Calculations on TaSbO4F2 (I-42m) with PBEsol (remark: doubtful: the cell and its end members may not have kept one structure) yield a mixing energy relative to TaO2F and SbO2F in the P42/mmc structure of -46.14 meV per atom.